Calculated properties

Formula, Space group, Case, Method, Surface energy [J/m²]
Zr6NiAl2, P-62m, "(20-21) surface, no spin", r2SCAN meta-GGA, 1.84